First-principles data

PbMgCl6 [P312] / r2SCAN+rVV10 / cell volume per atom 26.3 Å³ per atom